Computed values

PET-MAD-S 1.6 (machine-learned potential) predicts that NaBrF2 in R-3m, rhombohedral has a cell volume per atom of 18.1 Å^3/atom. PBEsol gives Ba10N4SeS3 in P1, triclinic (remark: doubtful) an average ε∞ of 6.660 and a directionally averaged long-wavelength refractive index of 2.581. GW (G₀W₀@r2SCAN) predicts that α-tetrathiafulvalene (C6H4S4) in P21/c, monoclinic has a calculated minimum direct band gap of 3.137 eV. MACE-MPA-0 (machine-learned potential) predicts that RhNi3Cu3Al in R3m, rhombohedral has an elastic constant C11 of 279.3 GPa, an elastic constant C12 of 127.2 GPa, an elastic constant C13 of 80.67 GPa, an elastic constant C33 of 285.5 GPa and an elastic constant C44 of 31.46 GPa. EAM (force field) gives Au8Ag3 in C2/m, monoclinic (+1.5% equibiaxial strain in (001)) a cell volume per atom of 16.9 Å^3/atom. PBEsol gives MnAu5Ag2 in I4/mmm, tetragonal (remark: doubtful) a magnetocrystalline anisotropy per atom (positive favours an easy axis over an easy plane) of -0.126 meV atom⁻¹ and a K_MCA (> 0 for an easy axis) of -1.224 MJ/m³. LDA gives Ca2WInO6 in Fm-3m, cubic (remark: doubtful: the average over energy may be far from the value at the Fermi level itself, and can even change the other way) a near-Fermi-level density of states (DOS, window half-width ≈ 0.2 eV) of 0.707 states/eV per atom. HISS predicts that LuPd3B in Pm-3m, cubic has a near-Fermi-level density of states (DOS, window half-width ≈ 0.2 eV) of 0.404 states/eV per atom.